Computed values

| Crystal | Space group | System | Theory | Longest Co–neighbour distance in the first coordination sphere [Å] | Mean transverse normal strain [%] |
|---|---|---|---|---|---|
| CoFeMnPt | No. 44 | uniaxial [100] strain of -2.4% | PBEsol | 2.639 | 0.873 |